formula & system & method & result \\
\hline
zircon-type hafnium orthosilicate & La–Ti defect pair (La$_{Hf}$–Ti$_{Hf}$), charge +1, spin 1, about C1 symmetry, nucleus: Si with 4 O at 1.60 to 1.64 Å, 1.64 Å from the atom with the most spin & r²SCAN on HSE06 geometries & integrated spin magnetization in the atom's Voronoi volume -0.009 electrons \\
low quartz (silicon dioxide) & C–vacancy defect pair (C$_{O}$–V$_{O}$), total spin moment of 1 μB in the -1 charge state and 0 μB in the -2 charge state & HSE06 & (2-/-) defect level above the top of the valence band 6.26 eV; (2-/-) defect level below the bottom of the conduction band 1.56 eV \\